DFT results

| crystal | symmetry | system | theory | remark | A$_{iso}$(⁶³Cu) [MHz] |
|---|---|---|---|---|---|
| alpha-aluminium oxide | R$\bar{3}$c | Zn–Cu complex (Zn$_\text{Al}$–Cu$_\text{i}$), charge +1, spin 1/2, about C1 symmetry, nucleus: Cu with 6 O at 1.95 to 2.09 Å, 1 Zn at 2.18 Å and 1 Al at 2.28 Å, part of the defect and with the most spin | HSE06 | transition-metal guests' couplings missed their lab check; much of the isotropic part may be the PAW potential's error; the orbital term is left out, and may be large | -286 |